Calculated properties

TiN(111), with a full layer of O in the places of the next N, and H on one O in three versus amorphous SiO2 with 4.1 OH per nm², initial uptake of (ethylcyclopentadienyl)(pyrrolyl)ruthenium with no inhibitor, precursor at 10 Pa; transition-state theory on rev-vdW-DF2//r2SCAN+rVV10 (no better than guessing on published processes) (remark: this method missed its lab check on sticking probabilities; first steps on ideal surfaces, not a film's selectivity; one patch of a glass that a learned potential made; the slab has a lower form; this approach missed its lab check on selectivity; uptake on SiO2 is rough; uptake on oxidised TiN may be too high); orders of magnitude in uptake-rate ratio, oxidized TiN over SiO2, at 250 °C -4.1; orders of magnitude in uptake-rate ratio, oxidized TiN over SiO2, at 350 °C -4.2